Calculated properties

* α-quartz SiO2 in P3221, Ge on Si's site next to N on O's site, charge +1, spin 1, about C1 symmetry, nucleus: Si with 3 O at 1.58 Å and 1 N at 1.81 Å, 1.81 Å from the atom with the most spin: DD-PBE0 on HSE06 geometries (remark: the isotropic part lacks core polarization) isotropic ²⁹Si hyperfine coupling a 21.3 MHz, axial ²⁹Si hyperfine coupling b (A∥ = a + 2b) -0.49 MHz
* silicon-I, Si self-interstitial, charge +1, spin 1/2, about C3v symmetry, nucleus: Si with 4 Si at 2.35 to 2.36 Å, 5.68 Å from the atom with the most spin, mean of 3 alike: PBEsol on HSE06 geometries (remark: this charge is never the stable one; the isotropic part lacks core polarization) isotropic ²⁹Si hyperfine coupling a -23.8 MHz, axial ²⁹Si hyperfine coupling b (A∥ = a + 2b) -0.21 MHz
* 4H-silicon carbide in P6$_3$mc, Fe interstitial, 4H polytype, charge -1, spin 1/2, about C1 symmetry, nucleus: Si with 4 C at 1.87 to 1.95 Å and 1 Fe at 2.25 Å, 2.25 Å from the atom with the most spin: r2SCAN on HSE06 geometries (remark: the isotropic part lacks core polarization) isotropic ²⁹Si hyperfine coupling a 10.4 MHz, axial ²⁹Si hyperfine coupling b (A∥ = a + 2b) -1.04 MHz
* Si$_2$N$_2$O (disilicon dinitride oxide) in Cmc2$_1$, O monovacancy, charge -1, spin 1/2, about C1 symmetry, nucleus: Si with 1 O at 1.64 Å and 3 N at 1.72 to 1.74 Å, 3.18 Å from the atom with the most spin: r2SCAN on HSE06 geometries (remark: the isotropic part lacks core polarization) isotropic ²⁹Si hyperfine coupling a -64.9 MHz, axial ²⁹Si hyperfine coupling b (A∥ = a + 2b) -2.26 MHz
* β-silicon nitride in P6$_3$/m, C interstitial, charge +1, spin 1/2, about C1 symmetry, nucleus: Si with 4 N at 1.70 to 1.73 Å, 2.54 Å from the atom with the most spin: PBEsol on HSE06 geometries (remark: the isotropic part lacks core polarization) isotropic ²⁹Si hyperfine coupling a -82.2 MHz, axial ²⁹Si hyperfine coupling b (A∥ = a + 2b) -5.31 MHz
* baddeleyite-type hafnium oxide, complex of a Si-for-Hf substitution and a N-for-O substitution, charge 0, spin 1/2, on the O site with 4 Hf at a mean 2.20 Å, about C1 symmetry, nucleus: Si with 3 O at 1.65 to 1.71 Å and 1 N at 1.77 Å, part of the defect, 1.77 Å from the atom with the most spin: PBEsol on HSE06 geometries (remark: this charge is never the stable one; the isotropic part lacks core polarization) isotropic ²⁹Si hyperfine coupling a 34.6 MHz, axial ²⁹Si hyperfine coupling b (A∥ = a + 2b) 1.00 MHz
* beta-gallium oxide in C2/m, complex of a Ga monovacancy and a Si-for-Ga substitution, charge -1, spin 1/2, on the Ga site with 4 O at a mean 1.84 Å and the Ga site with 4 O at a mean 1.84 Å, about Cs symmetry, nucleus: Si with 6 O at 1.74 to 1.86 Å, part of the defect, 3.82 Å from the atom with the most spin: DD-PBE0 on HSE06 geometries (remark: this charge is never the stable one; the isotropic part lacks core polarization) isotropic ²⁹Si hyperfine coupling a 0.74 MHz, axial ²⁹Si hyperfine coupling b (A∥ = a + 2b) -0.28 MHz